Cr1 O11 P4 (P$\bar{1}$, triclinic) / r²SCAN+U / depth of the other spin channel's band edge below the valence band maximum: 3.87 eV / E$_{CBM}$(opposite spin) − E$_{CBM}$: 0.36 eV
CaCr2As2 (I4/mmm) / DFT-r2SCAN / 400–700 nm absorption cross section per volume of a sphere in water in the small-particle limit: 15 μm²/μm³ / 700–1350 nm absorption cross section per volume of a sphere in water in the small-particle limit: 10 μm²/μm³
Sr2Fe(BO3)2 (C2/m) / r²SCAN+U shifted to the HSE06 gap / long-wavelength limit of the optical refractive index n$_∞$: 1.78 / optical dielectric constant: 3.18 / index of refraction at 589 nm: 1.81 / zero-frequency electronic birefringence Δn(0): 0.063 / birefringence Δn at 589 nm: 0.068 / V$_d$: 51
ZnIr2Te4 (Fd-3m) / r²SCAN+rVV10 / m$_e$*: 0.46 m_e
Cu1 Pt1 Rb1 Se3 (P2$_1$/m, monoclinic) / r²SCAN+rVV10 / cell volume per atom: 24.1 A^3/atom
Co1 Ga4 Ir1 Y2 (Amm2, orthorhombic) / DFT-r2SCAN / 4s orbital population per Ga atom (occupied states): 1.1 / centroid of the occupied Ga 4s PDOS (E$_F$ = 0): -6.68 eV / 4p orbital population per Ga atom (occupied states): 2.2 / centroid of the occupied Ga 4p PDOS (E$_F$ = 0): -2.97 eV
MgMnGe (Pnma) / DFT-HSE06 / calculated E$_{gap}$: 0.00 eV
Li4FeNbTe2O12 (P1) / r²SCAN+U shifted to the HSE06 gap / a-axis refractive index at 589 nm: 2.12 / n (λ = 589 nm, E at 36° to c): 2.12 / real part of the refractive index at 589 nm with the electric field 32° off the b axis: 2.16